Calculated properties

H/Si(001)-(2×1), H-covered everywhere but the reaction site, reaction SbH3(g) → SbH2* + H* (dissociative adsorption; SbH2 goes to the Ge atom and H to the Si atom) at the two atoms of one dimer (bare Si and bare Ge), 2.36 nm² cell by r²SCAN+rVV10 → Sb-Ge distance at the transition state (a bond that the reaction forms) 3.18 Å, H-Si distance at the transition state (a bond that the reaction forms) 1.60 Å, Sb-H distance at the transition state (a bond that the reaction breaks) 2.00 Å, lower bound on the transition state's imaginary frequency 51 cm-1